compound & system & method & remark & stable charge across the gap of amorphous InGaZn4O7 [e] \\
\hline
O vacancy with 2 added H atoms near the amorphous HfO$_{2}$/amorphous InGaZn$_{4}$O$_{7}$ interface & 2.7 Å into the amorphous InGaZn4O7 from interface 1 & r²SCAN & one site in one model; shallow levels aren't counted; the passivant doesn't stay bonded at the defect & 4 \\